Simulation summary

amorphous oxide with a metal composition of In:Ga:Zn = 1:1:4, O atom (neighbours Ga at 1.83 Å (which has 4 O), Ga at 1.85 Å (4 O), In at 2.23 Å (6 O); 2.88 Å from the defect) at an O vacancy holding one H (charge +1; as H on metal; the missing O was bonded to 1 In, 1 Ga and 1 Zn; nearest metals In at 1.8 Å, Zn at 2.5 Å, Ga at 2.6 Å, In at 3.2 Å and Zn at 3.4 Å)
functional: LAK ΔSCF on r²SCAN geometries
remark: not checked against measurements; a learned potential made the glass; without the cell's charged background, about 0.2 eV higher per unit of positive charge
core-level O 1s binding-energy shift (relative to its element's mean in the defect-free film): 0.83 eV

HfO2/nitrided-SiO2 gate stack on Si(001), O atom (bonded to 2 Si at 1.61 to 1.62 Å with an angle of 141°; 1.7 Å into the amorphous SiO2 from the Si/SiO2 interface at the channel's lower face) in a stack
functional: PBEsol ΔSCF on HSE06 geometries
remark: atoms' shifts narrowly missed their lab check; one small model of the interface
core-level O 1s binding-energy shift (relative to the mean line inside the amorphous SiO2 on the channel's upper face): 0.19 eV
initial-state part of the O 1s shift (relative to the mean line inside the amorphous SiO2 on the channel's upper face): 0.21 eV
final-state (screening) part of the O 1s shift (relative to the mean line inside the amorphous SiO2 on the channel's upper face): -0.02 eV

SiO2 on 4H-SiC(11-20), O atom (bonded to 2 Si at 1.63 to 1.64 Å with an angle of 138°; 2.7 Å from the defect's centre; 3.7 Å into the amorphous SiO2 from the interface) at interstitial C (charge 0; 4.7 Å into the amorphous SiO2 from the interface) in a stack
functional: r²SCAN ΔSCF on HSE06 geometries
remark: atoms' shifts narrowly missed their lab check; one small model of the interface
core-level O 1s binding-energy shift (relative to the same atom without the defect): -0.14 eV

Rh(111) (clean surface), O atom (bonded to H and C, and to Rh of the surface; donating an H bond to O) of intact adsorbed acetylacetone (enol), coverage 1.01 × 10¹⁴ cm⁻²
functional: r²SCAN ΔSCF on r²SCAN+rVV10 geometries
remark: not checked against measurements
core-level O 1s binding-energy shift (relative to O bonded to H and C in gaseous Hacac, after adding the adsorbate-free surface's work function): -1.36 eV
initial-state part of the O 1s shift (relative to O bonded to H and C in gaseous Hacac, after adding the adsorbate-free surface's work function): 1.51 eV
final-state (screening) part of the O 1s shift (relative to O bonded to H and C in gaseous Hacac, after adding the adsorbate-free surface's work function): -2.87 eV

SiO2/Si(001) stack (structure 2), O atom (bonded to 2 Si at 1.60 to 1.74 Å with an angle of 120°; 2.3 Å from the defect's centre; 0.6 Å into the amorphous SiO2 from the interface) at interstitial H (charge -1; at the interface) in a stack
functional: HSE06 ΔSCF
remark: atoms' shifts narrowly missed their lab check; one small model of the interface
core-level O 1s binding-energy shift (relative to the same atom without the defect): -1.35 eV

amorphous In-Ga-Zn oxide (In:Ga:Zn = 4:1:1), O atom (of a hydroxyl; neighbours In at 2.19 Å (which has 6 O), In at 2.20 Å (6 O); H at 0.983 Å; 0.98 Å from the defect) at interstitial H (charge +1; as a hydroxyl; nearest metals In at 2.4 Å, In at 2.8 Å, In at 2.8 Å, In at 2.9 Å and Ga at 3.0 Å)
functional: r²SCAN ΔSCF
remark: a learned potential made the glass; without the cell's charged background, about 0.2 eV higher per unit of positive charge
core-level O 1s binding-energy shift (relative to its element's mean in the defect-free film): 0.94 eV

beta-Si3N4 (0001) (clean surface), O atom (in O2; bonded to O, and to N of the surface) of reacted O3 (split into O (on Si) and O2 (on N and Si)), coverage 0.67 × 10¹⁴ cm⁻²
functional: r²SCAN ΔSCF on r²SCAN+rVV10 geometries
remark: not checked against measurements; the surface is metastable, as it has a lower form; other products may be lower; less sure, as electrons probably drifted into a level that the hole pulls down
core-level O 1s binding-energy shift (relative to O bonded to O in gaseous O3): -3.03 eV
final-state (screening) part of the O 1s shift (relative to O bonded to O in gaseous O3): -3.38 eV

amorphous GaZnO_x (Ga/Zn = 1/2), O atom (neighbours Ga at 1.81 Å (which has 4 O), Zn at 1.91 Å (4 O), Zn at 1.93 Å (4 O); 3.76 Å from the defect) at an O vacancy (charge 0; the missing O was bonded to 2 Ga and 1 Zn; nearest metals Ga at 1.6 Å, Ga at 1.6 Å, Zn at 2.9 Å, Zn at 3.4 Å and Zn at 3.4 Å)
functional: HSE06 ΔSCF on r²SCAN geometries
remark: not checked against measurements; a learned potential made the glass; includes a lasting rearrangement of the glass
core-level O 1s binding-energy shift (relative to its element's mean in the defect-free film): 0.11 eV

amorphous oxide with a metal composition of In:Ga:Zn = 3:2:1, O atom (neighbours Ga at 1.82 Å (which has 4 O), Zn at 2.05 Å (4 O), Zn at 2.12 Å (5 O), In at 2.18 Å (5 O); 2.57 Å from the defect) at an O vacancy (charge 0; the missing O was bonded to 2 In and 1 Ga; nearest metals In at 1.7 Å, In at 1.8 Å, Ga at 2.4 Å, In at 3.0 Å and Ga at 3.4 Å)
functional: HSE06 ΔSCF on r²SCAN geometries
remark: not checked against measurements; a learned potential made the glass
core-level O 1s binding-energy shift (relative to its element's mean in the defect-free film): 0.23 eV

reduced-density amorphous InGaZnO4 (ρ = 4.75 g cm⁻³), O atom (neighbours Ga at 1.88 Å (which has 4 O), Ga at 1.95 Å (4 O), Ga at 2.02 Å (4 O); 1.68 Å from the defect) at an O vacancy (charge +2; the missing O was bonded to 1 In and 2 Ga; nearest metals Ga at 1.9 Å, Ga at 2.0 Å, In at 2.4 Å, Ga at 3.3 Å and Ga at 3.5 Å)
functional: LAK ΔSCF on r²SCAN geometries
remark: not checked against measurements; a learned potential made the glass; without the cell's charged background, about 0.2 eV higher per unit of positive charge
core-level O 1s binding-energy shift (relative to its element's mean in the defect-free film): 1.13 eV

orthorhombic Hf0.5Zr0.5O2(100) on amorphous SiO2, O atom (bonded to 1 Si at 1.61 Å and 1 Zr at 2.06 Å with an angle of 122°; 2.5 Å from the defect's centre; 0.5 Å into the amorphous SiO2 from the interface) at an O vacancy (charge -2; 1.8 Å into the orthorhombic Hf0.5Zr0.5O2 from the interface) in a stack
functional: r²SCAN ΔSCF on HSE06 geometries
remark: atoms' shifts narrowly missed their lab check; one small model of the interface; the alloy is an ordered stand-in; includes this model's interface dipole
core-level O 1s binding-energy shift (relative to the mean line inside the orthorhombic Hf0.5Zr0.5O2 without the defect): -0.85 eV

Al2O3 on Si(001) with an interfacial SiO2 layer, O atom (bonded to 2 Al at 1.70 to 1.73 Å with an angle of 151°; 1.2 Å into the amorphous Al2O3 from the SiO2/Al2O3 interface nearest the channel's upper face) in a stack
functional: r²SCAN ΔSCF on HSE06 geometries
remark: atoms' shifts narrowly missed their lab check; one small model of the interface; includes this model's interface dipole
core-level O 1s binding-energy shift (relative to the mean line inside the amorphous SiO2 on the channel's upper face): -0.89 eV

pristine p(2×2)-reconstructed Ge(100) with buckled dimers, O atom (bonded to C, and to Ge of the surface) of intact adsorbed acetic acid, coverage 0.78 × 10¹⁴ cm⁻²
functional: r²SCAN ΔSCF on r²SCAN+rVV10 geometries
remark: not checked against measurements; less sure, as electrons probably drifted into a level that the hole pulls down
core-level O 1s binding-energy shift (relative to O bonded to C in gaseous AcOH): -0.07 eV
final-state (screening) part of the O 1s shift (relative to O bonded to C in gaseous AcOH): -2.54 eV

α-cristobalite SiO2(101) surface with 4.9 single silanol groups per nm², O atom (in C3H7O2Si; bonded to C; accepting 2 H bonds from O) of the adsorbed product of the step O-SiMe2(NMe2)* + HCOOH → O-SiMe2(O2CH)* + HNMe2 (earlier: SiMe2(NMe2)2 binds at O-H and loses NMe2 as HNMe2), coverage 0.61 × 10¹⁴ cm⁻²
functional: PBEsol ΔSCF on r²SCAN+rVV10 geometries
remark: not checked against measurements; the product may have lower forms
core-level O 1s binding-energy shift (relative to O bonded to C in gaseous HCOOH): -0.09 eV

Si(100)-(2×1), with one Cl on each dimer atom, O atom (bonded to 2 Si of the surface) of reacted H2O2 (split into H2O (with no bond to the surface) and O (on Si)), coverage 0.85 per nm²
functional: HSE06 ΔSCF on r²SCAN+rVV10 geometries
remark: not checked against measurements; other products may be lower
core-level O 1s binding-energy shift (relative to O bonded to H and O in gaseous H2O2): -3.92 eV

amorphous oxide with a metal composition of In:Ga:Zn = 2:1:1, O atom (neighbours Zn at 1.89 Å (which has 3 O), Zn at 2.00 Å (4 O), In at 2.11 Å (5 O), In at 2.26 Å (6 O); 2.7 Å from the defect) at an O vacancy holding one H (charge +1; as H on metal; the missing O was bonded to 2 In and 2 Zn; nearest metals Zn at 2.0 Å, In at 2.2 Å, In at 2.2 Å, Zn at 2.5 Å and Zn at 3.5 Å)
functional: LAK ΔSCF on r²SCAN geometries
remark: not checked against measurements; a learned potential made the glass; without the cell's charged background, about 0.2 eV higher per unit of positive charge
core-level O 1s binding-energy shift (relative to its element's mean in the defect-free film): 0.76 eV